Calculated properties

crystal, symmetry, case, theory, result
NiCo4Pd, "P2/m, #10", -, N12, ΔHf 0.05 eV/atom
MgZrPbO5, "P-1, #2", -, HSE06, "calculated direct gap Eg,dir 3.136 eV"
La2Cu, "P-3m1, #164", -, PBEsol, shear sound speed (polycrystalline) 1.360 km s⁻¹; elastic-constant Debye temperature TD 149.4 K
Zr2Ti2PbGa, "I4mm, #107", -, r2SCAN, lowest Γ-point phonon frequency excluding acoustic modes (imaginary reported as negative) 83.03 cm-1
Cs2SrCaAs2, P-4m2, -, PBEsol, highest Γ-point phonon frequency of the simulation cell 200.2 cm-1
Ca4SSe3, "Cmmm, #65", "(001) biaxial strain, ε∥ = -3.6%, ε⊥ = 0", r2SCAN, lowest Γ-point phonon frequency excluding acoustic modes (imaginary reported as negative) 88.71 cm-1; average ε∞ 5.146; long-wavelength refractive index n∞ averaged over polarisation directions 2.268
BaCdSn, "Imm2, #44", -, PET-OMat-S (machine-learned potential), modulus of rigidity (Hill average) 17.82 GPa; E_VRH 44.33 GPa; isotropic Poisson ratio (VRH) 0.244; polycrystalline longitudinal elastic wave velocity vl 2.923 km s⁻¹; shear sound speed (polycrystalline) 1.702 km s⁻¹; elastic-constant Debye temperature TD 175.0 K
Ba2SrSnSe3S, "Pm, #6", -, r2SCAN, atomic volume 32.3 Å3/atom
MgIr2In, "P4/mmm, #123", -, PBEsol, elastic-constant Debye temperature TD 334.8 K
SnGeO3, "R-3, #148", -, rVV10, lowest Γ-point phonon frequency excluding acoustic modes (imaginary reported as negative) 110.2 cm-1
CsLiCdTe2, "I-4m2, #119", -, PBEsol, hole effective mass mh* harmonically averaged over directions 0.403 m0; modulus of rigidity (Hill average) 12.45 GPa; E_VRH 31.04 GPa; elastic stiffness coefficient c11 45.38 GPa; elastic stiffness coefficient c12 8.20 GPa
Al5GaSn, "P4/mmm, #123", at the lattice parameters of Mg5GaSn, OFR2, DOS within ~0.2 eV of EF 0.456 states/eV per atom